DFT results

* 2D GeS (monolayer, SnS prototype), in a form with the cell's two metals shifted opposite ways, on the polar form's lattice: LDA (remark: not checked against measurements) ΔE vs. the polar structure 80.46 meV per 4-atom cell
* an SnS-type monolayer of SnS, in a form with the polar displacement along the diagonal, on its own relaxed lattice: GGA-PBEsol (remark: not checked against measurements) ΔE vs. the polar structure 0.65 meV per 4-atom cell
* an SnS-type monolayer of SnSe, at -2% strain along the zigzag axis with the other axis held, in a form with the polar displacement turned along the zigzag axis, on the polar form's lattice: r²SCAN (remark: not checked against measurements) ΔE vs. the polar structure 143.90 meV per 4-atom cell
* 2D GeSe (monolayer, SnS prototype), at -2% strain along the armchair axis with the other axis held, in a form with the cell's two metals shifted opposite ways, on the polar form's lattice: r2SCAN+rVV10 (remark: not checked against measurements; the gap closes away from the polar form, so it's sensitive to the k-mesh) ΔE vs. the polar structure 210.40 meV per 4-atom cell
* 2D SnTe (monolayer, SnS prototype), at +2% strain along the armchair axis with the other axis held, in a form with no polar shift, on the polar form's lattice: r2SCAN+rVV10 (remark: not checked against measurements) ΔE vs. the polar structure 38.91 meV per 4-atom cell